CuPdSe2 [No. 53] by r²SCAN → magnetic moment 0.00 μB per atom
Ra3LaO4 [No. 12] by r²SCAN → magnetic moment 0.00 μB per atom
Bi2AsS2 [No. 12] by r²SCAN+D4 → magnetic moment 0.00 μB per atom
YNi2Al3 [No. 191] by r²SCAN → magnetic moment 0.00 μB per atom
Mg5Se4S [No. 36] by HSE06 → magnetic moment 0.00 μB per atom
Cs2In7Sb [No. 115] by r²SCAN+rVV10 → magnetic moment 0.00 μB per atom
BaV3O8 [No. 11] by HSE06 → magnetic moment 0.00 μB per atom
HfTi2Al5 [No. 139] by r²SCAN → magnetic moment 0.00 μB per atom
La6IrO12 [R-3] by r²SCAN+rVV10 → magnetic moment 0.00 μB per atom
Zn2InGaO5 [No. 194] by r²SCAN+rVV10 → magnetic moment 0.00 μB per atom
Ru3Ge [No. 123] by PBEsol → magnetic moment 0.00 μB per atom
Bi2MgTiO6 [R3] by r²SCAN+rVV10 → magnetic moment 0.00 μB per atom
Pd7Te3 [No. 12] by r²SCAN → magnetic moment 0.00 μB per atom
NaHf5N6 [No. 12] by r²SCAN → magnetic moment 0.00 μB per atom
LaCu4 [No. 119] by r²SCAN → magnetic moment 0.00 μB per atom
Heusler Pd2TiSn [No. 225] by r²SCAN → magnetic moment 0.00 μB per atom
MgTeO3 [No. 62] by r²SCAN+U → magnetic moment 0.00 μB per atom
Tm7ScTa8C16 [No. 2] by r²SCAN (remark: 4f moments left out) → magnetic moment 0.00 μB per atom
CrNi6Ga [No. 123] by r²SCAN → magnetic moment 0.17 μB per atom
Ta4W3 [No. 139] by r²SCAN → magnetic moment 0.00 μB per atom
HgBiAs [No. 156] by r²SCAN+rVV10 → magnetic moment 0.00 μB per atom
Ho3GeSi4 [P-62c] by PBEsol (remark: 4f moments left out) → magnetic moment 0.00 μB per atom
InSnTe2 [No. 166] by r²SCAN+rVV10 → magnetic moment 0.00 μB per atom
T2-phase Ta5GeB2 by r²SCAN → magnetic moment 0.00 μB per atom